BEEF-vdW gives Pd5GaP [P4/mmm] a near-Fermi-level density of states (DOS, window half-width ≈ 0.4 eV) of 0.207 states/eV per atom. r2SCAN+D3(BJ) gives NbMoSe4 [C2/m] a near-Fermi-level density of states (DOS, window half-width ≈ 0.4 eV) of 0.513 states/eV per atom. MS-B86bl predicts that a P substitutional on O in CuO [P4_2/mmc] (25% P) has a near-Fermi-level density of states (DOS, window half-width ≈ 0.4 eV) of 0.318 states/eV per atom. rVV10 predicts that a neutral C vacancy (site 7 of 7) in Hf3TaNb3C7 [Cm] (42-atom cell) has a near-Fermi-level density of states (DOS, window half-width ≈ 0.4 eV) of 0.271 states/eV per atom. LDA predicts that Ga5Al3N6As2 [P3m1] has a near-Fermi-level density of states (DOS, window half-width ≈ 0.4 eV) of 0.116 states/eV per atom. PBEsol predicts that a Sn substitutional on Ta (site 1 of 2) in MoTa2HfC4 [I-4m2] (10% Sn) has a near-Fermi-level density of states (DOS, window half-width ≈ 0.4 eV) of 0.337 states/eV per atom. HSE06 predicts that Ni3CuY2Ge4 [P-4m2] has a near-Fermi-level density of states (DOS, window half-width ≈ 0.4 eV) of 0.320 states/eV per atom. PBEsol predicts that Fe11RuSi2 [R3m] (far pair) has a near-Fermi-level density of states (DOS, window half-width ≈ 0.4 eV) of 0.884 states/eV per atom, a spin polarization around the Fermi energy of 25.03 %, a net spin magnetisation per cell of 45.51 μB, a max. atomic spin moment ms of 2.430 μB and an energy of the pair relative to the two isolated defects of -0.530 eV. HSE06 gives a neutral Rh-on-Zn antisite (next to 4 Rh and 8 Zn) in RhCu2Zn5 [C2/m] (32-atom cell) a near-Fermi-level density of states (DOS, window half-width ≈ 0.4 eV) of 0.213 states/eV per atom. HSE06 predicts that an As substitutional on N (site 1 of 3) in Al2In2N3P [Pm] (1 in 12) has a near-Fermi-level density of states (DOS, window half-width ≈ 0.4 eV) of 0.019 states/eV per atom. PBEsol predicts that In4IrCa [Pmma] has a near-Fermi-level density of states (DOS, window half-width ≈ 0.4 eV) of 0.263 states/eV per atom. PBEsol gives an Ag substitutional on Si in Heusler Co2MnSi [Fm-3m] (1 in 8) a near-Fermi-level density of states (DOS, window half-width ≈ 0.4 eV) of 0.439 states/eV per atom, a spin polarization around the Fermi energy of 58.24 %, a net spin magnetisation per cell of 37.01 μB and a max. atomic spin moment ms of 2.938 μB.